Simulation summary

Al$_{4}$Se$_{3}$S (No. 156), in the unit cell of Ga$_{4}$Se$_{3}$S
functional: PBE+D3(BJ)
calculated band gap: 1.03 eV

SrAl4O7 (C2/c), -2.4% uniaxial strain along [100]
functional: HSE06@PBE
calculated band gap: 5.61 eV
lab value: SrAl4O7 (C2/c): optical gap = 5.11 eV (powder, doped with 15% Dy3+, combustion synthesis, UV absorption)

Li$_{3}$PS$_{4}$ (lithium thiophosphate) (No. 121)
functional: GW (G0W0@PBEsol)
calculated band gap: 4.57 eV

Mg$_{2}$CdZn$_{3}$Se$_{6}$ (No. 156), -0.5% (11$\bar{2}$0) biaxial strain
functional: PBE0@PBE
calculated band gap: 2.80 eV

Li$_{6}$SiMoO$_{8}$ (No. 6), -1.5% (001) biaxial strain
functional: PBE0@PBE
calculated band gap: 5.37 eV

VW$_{3}$S$_{8}$ (No. 25), at a pressure of 8 GPa
functional: PBE+D3(BJ)
calculated band gap: 0.00 eV

AlB$_{3}$N$_{4}$ (No. 187)
functional: HSE06
calculated band gap: 3.84 eV

CSiO$_{4}$ (No. 20)
functional: HSE06@PBE
calculated band gap: 8.58 eV

Mg2GeSiO6 (Cc), +2.4% uniaxial strain along [010]
functional: r2SCAN
calculated band gap: 4.28 eV

In$_{3}$AlAs$_{4}$ (No. 156), in the unit cell of In$_{3}$AlSb$_{4}$
functional: HSE06
calculated band gap: 0.00 eV

TaNbO4 (P21/c), on the lattice of TaIrO4
functional: vdW-DF-cx
calculated band gap: 0.00 eV

NaLiClBr (No. 160)
functional: GW (G0W0@PBE)
calculated band gap: 7.00 eV